MS2 predicts that KNaZn2As2 [P-3m1] (on the lattice of KNaZn2P2) has a theoretical VBM–CBM gap of 0.92 eV.
HISS gives ordered Ga₀.₇₅Al₀.₂₅P₀.₇₅Sb₀.₂₅ [R3m] (lattice fixed to that of Ga₃AlAs₃Sb) a theoretical VBM–CBM gap of 0.84 eV.
GGA-PBEsol gives RhCo₂Al₃ [P4/mmm] a theoretical VBM–CBM gap of 0.00 eV.
DFT-LDA gives YSc₂Au₃ [P4/mmm] a theoretical VBM–CBM gap of 0.00 eV.
r2SCAN+rVV10 predicts that Ti₄WNi₃ [P4/mmm] has a theoretical VBM–CBM gap of 0.00 eV.
PBEsol+D3(BJ) predicts that Mg2AsP7 [P1] (+2% biaxial strain in the (001) plane, other dimensions held) has a theoretical VBM–CBM gap of 0.44 eV.
DD-r2SCANH predicts that Fr2Ag3Cl5 [C2/m] has a theoretical VBM–CBM gap of 5.26 eV.
r²SCAN gives Mg₂SnO₄ [Pbam] a theoretical VBM–CBM gap of 3.75 eV.